Simulation summary

Crystal	Space group	Case	Theory	Remark	Result
AgPtF$_4$	No. 69	iridium incorporated on the platinum sublattice (IrPt), 1 out of 4	HSE06 hybrid DFT	doubtful: it relaxed to a cell whose proportions differ from the given one's by over 8%	density of states within about 0.4 eV of the Fermi level 0.014 states/eV per atom; net spin moment of the cell 5 μB; largest spin moment on one atom 1.286 μB
Ga$_3$PdNi$_4$	No. 123	-	vdW-DF3-opt2	-	density of states within about 0.4 eV of the Fermi level 0.434 states/eV per atom